Calculations on the point defect Fe_Ga in α-gallia in R-3c (q = +2, S = 3/2, without phonon–carrier scattering, n_def = 1×10²⁰ cm⁻³) with PBEsol (partly with r2SCAN force constants) + T-matrix and Boltzmann transport (remark: the same calculation in r2SCAN missed its lab check on dopants that give free carriers; the defect's scattering is probably a little low; leaves out scattering by the defect's spin or reorientation) yield a mean phonon-defect scattering rate at 1.5 THz (force-constant perturbation only) of 1.7 ns⁻¹, a mean phonon-defect scattering rate at 2 THz (force-constant perturbation only) of 7.1 ns⁻¹, a mean phonon-defect scattering rate at 3 THz (force-constant perturbation only) of 96 ns⁻¹, a mean phonon-defect scattering rate at 4 THz (force-constant perturbation only) of 66 ns⁻¹, a mean phonon-defect scattering rate at 6 THz (force-constant perturbation only) of 87 ns⁻¹ and a mean phonon-defect scattering rate at 8 THz (force-constant perturbation only) of 110 ns⁻¹.